Computed values

[r2SCAN meta-GGA] LaAuOS (space group Cmme, #67), at 600 K: lattice thermal conductivity (κl) along [100] = 2.1 W/m-K, lattice thermal conductivity along [010] = 2.6 W/m-K, lattice thermal conductivity κl in the c direction = 0.92 W/m-K
[r2SCAN meta-GGA] calciotantite (CaTa4O11), at 600 K: lattice thermal conductivity (κl) along [100] = 1.4 W/m-K, lattice thermal conductivity along [010] = 1.4 W/m-K, lattice thermal conductivity κl in the c direction = 2.3 W/m-K
[r2SCAN meta-GGA] La3MnFeS7 (space group P63, #173), at 600 K: lattice component of thermal conductivity (κl) = 0.95 W/m-K, lattice contribution to thermal conductivity in the isotopically pure limit = 0.95 W/m-K, κ_lat (grain size 100 nm) = 0.81 W/m-K, lattice heat diffusivity = 0.53 mm²/s, CV = 1.77 MJ/(m³ K), specific-heat-weighted anharmonic phonon linewidth in percent of frequency = 6.1
[r2SCAN meta-GGA] ordered CuAlTe0.5S1.5 (space group C2, #5), at 300 K: lattice component of thermal conductivity (κl) = 5.7 W/m-K, lattice contribution to thermal conductivity in the isotopically pure limit = 5.8 W/m-K, κ_lat (grain size 100 nm) = 2.3 W/m-K, lattice heat diffusivity = 3.2 mm²/s, CV = 1.81 MJ/(m³ K), specific-heat-weighted anharmonic phonon linewidth in percent of frequency = 3.2
[r2SCAN+rVV10] CsSmZnTe3 (space group Cmcm, #63), at 300 K: lattice thermal conductivity (κl) along [100] = 1.6 W/m-K, lattice thermal conductivity along [010] = 0.43 W/m-K, lattice thermal conductivity κl in the c direction = 0.96 W/m-K
[r2SCAN meta-GGA] SrMg2S3 (space group P-3m1), at 300 K: lattice thermal conductivity (κl) along [100] = 4.0 W/m-K, lattice thermal conductivity along [010] = 4.0 W/m-K, lattice thermal conductivity κl in the c direction = 3.3 W/m-K
[r2SCAN+rVV10] Ba4ZrAs4 (space group P42/nmc, #137), at 300 K: lattice thermal conductivity (κl) along [100] = 1.3 W/m-K, lattice thermal conductivity along [010] = 1.3 W/m-K, lattice thermal conductivity κl in the c direction = 1.3 W/m-K
[r2SCAN meta-GGA] BaGeTeO6 (space group P-6c2, #188), at 600 K: lattice component of thermal conductivity (κl) = 4.7 W/m-K, lattice contribution to thermal conductivity in the isotopically pure limit = 4.8 W/m-K, κ_lat (grain size 100 nm) = 3.6 W/m-K, lattice heat diffusivity = 1.8 mm²/s, CV = 2.58 MJ/(m³ K), specific-heat-weighted anharmonic phonon linewidth in percent of frequency = 2.4
[r2SCAN meta-GGA] orthorhombic Co2Si, at 300 K (remark: metallic, and in good metals electrons carry most of the heat; the lattice part leaves out scattering by electrons, so may be too high): lattice component of thermal conductivity (κl) = 9.0 W/m-K, lattice contribution to thermal conductivity in the isotopically pure limit = 9.0 W/m-K, κ_lat (grain size 100 nm) = 6.5 W/m-K, lattice heat diffusivity = 2.6 mm²/s, CV = 3.46 MJ/(m³ K), specific-heat-weighted anharmonic phonon linewidth in percent of frequency = 1.3
[r2SCAN meta-GGA] KNaNbOF5 (space group Pna21, #33), at 300 K: lattice thermal conductivity (κl) along [100] = 0.89 W/m-K, lattice thermal conductivity along [010] = 0.83 W/m-K, lattice thermal conductivity κl in the c direction = 0.88 W/m-K
[r2SCAN meta-GGA] Sc2Se3 (space group Immm, #71), at 600 K: lattice component of thermal conductivity (κl) = 3.5 W/m-K, lattice contribution to thermal conductivity in the isotopically pure limit = 3.5 W/m-K, κ_lat (grain size 100 nm) = 2.5 W/m-K, lattice heat diffusivity = 2.1 mm²/s, CV = 1.67 MJ/(m³ K), specific-heat-weighted anharmonic phonon linewidth in percent of frequency = 4.0
[r2SCAN meta-GGA] NdSeF (space group P4/nmm, #129), at 600 K: lattice thermal conductivity (κl) along [100] = 2.3 W/m-K, lattice thermal conductivity along [010] = 2.3 W/m-K, lattice thermal conductivity κl in the c direction = 1.9 W/m-K
[r2SCAN+rVV10] Ba2SrSb2 (space group P-3m1, #164), at 300 K: lattice thermal conductivity (κl) along [100] = 1.0 W/m-K, lattice thermal conductivity along [010] = 1.0 W/m-K, lattice thermal conductivity κl in the c direction = 1.2 W/m-K
[r2SCAN meta-GGA] BaSr2O3 (space group P-3m1), at 300 K: lattice thermal conductivity (κl) along [100] = 4.2 W/m-K, lattice thermal conductivity along [010] = 4.2 W/m-K, lattice thermal conductivity κl in the c direction = 4.2 W/m-K
[r2SCAN meta-GGA] Al5As3S3 (space group Pmm2, #25), at 300 K: lattice thermal conductivity (κl) along [100] = 34 W/m-K, lattice thermal conductivity along [010] = 13 W/m-K, lattice thermal conductivity κl in the c direction = 19 W/m-K
[r2SCAN meta-GGA] Mg2InPN4 (space group Pmn21, #31), at 600 K: lattice component of thermal conductivity (κl) = 13 W/m-K, lattice contribution to thermal conductivity in the isotopically pure limit = 13 W/m-K, κ_lat (grain size 100 nm) = 6.1 W/m-K, lattice heat diffusivity = 4.1 mm²/s, CV = 3.07 MJ/(m³ K), specific-heat-weighted anharmonic phonon linewidth in percent of frequency = 1.4